Simulation summary

* orthorhombic Sn3Al3Rh4Ir2 [#47]: GGA-PBEsol heat of formation -0.6 eV atom⁻¹
* monoclinic C2H6Mg [#14]: DFT-LDA (remark: doubtful: it includes the strain energy of another functional's geometry) heat of formation -0.1 eV atom⁻¹